compound  symmetry  case  method  remark  result  experiment
Zn2Al7  P-31m  -  DFT-PBEsol  -  calculated energy gap 0.00 eV  -
diamond cubic Si  -  -  DFT-PBEsol  -  orientation-averaged phonon thermal conductivity at 300 K 130.5 W/m·K; orientation-averaged phonon thermal conductivity at 300 K for isotopically pure material 136.8 W/m·K  thermal conductivity 1.5 W/(cm K) (diamond)
Mg3BN3  P4/mmm  at 16 GPa  DFT-PBEsol  -  lowest zone-centre optic mode frequency (negative when imaginary) 141.2 cm^-1  -
SrCoO6Br  P312  -1% uniaxial strain along [0001]  DFT-PBEsol  -  calculated energy gap 0.72 eV  -
SiSSe  Ima2, no. 46  -  DD-RSH-CAM  -  calculated lowest direct band-gap energy E_dir 4.213 eV  -
TaVRu2  P4/mmm, no. 123  -  HSE12s  -  lowest zone-centre optic mode frequency (negative when imaginary) 120.8 cm^-1  -
Cs2PtF6  Fm-3m, no. 225  -  DFT-PBEsol  -  atomic volume 20.1 Å³ per atom  -
TiGeO4  I-4m2, no. 119  biaxial ε∥ = -1%, (001) plane  DFT-HSE06  -  calculated lowest direct band-gap energy E_dir 4.302 eV  -
Pd3Au  I4/mmm, no. 139  biaxial ε∥ = -1.5%, (100) plane  SCAN+rVV10  -  atomic volume 15.1 Å³ per atom  -
Ti4N3O  Cmmm, no. 65  -  HSE03+SOC  -  calculated energy gap 0.00 eV  -
TiZrSnS2Se4  Cm, no. 8  -  HSE06+D3(BJ)  doubtful: it includes the strain energy of another functional's geometry  TiSn2S2Se4–TiZr2S2Se4 mixing energy (C2/m endmembers as reference) 14.44 meV atom⁻¹  -
Ba3Mg5Ge4  P-43m, no. 215  -  PET-OMAD-S (machine-learned potential)  -  atomic volume 29.3 Å³ per atom  -
NiCuIn4  P4/mmm, no. 123  under 1.5 GPa  DFT-PBEsol  -  lowest zone-centre optic mode frequency (negative when imaginary) 77.53 cm^-1  -
Al2CTe  I-42d  -  DFT-PBEsol  -  lowest zone-centre optic mode frequency (negative when imaginary) 107.6 cm^-1  -
Ga2Te5  I4/m, no. 87  -  DFT-PBEsol  without LO-TO splitting  maximum zone-center phonon frequency (no LO-TO splitting) 227 cm^-1  -
C54 TiSi2  Fddd  -1.2% biaxial strain in the (001) plane  AM05  -  near-Fermi-level density of states (DOS, window half-width ≈ 0.2 eV) 0.364 states/eV per atom; strain energy per atom 4.674 meV atom⁻¹; average of the two in-plane principal stresses (tension taken as positive) -4.758 GPa  -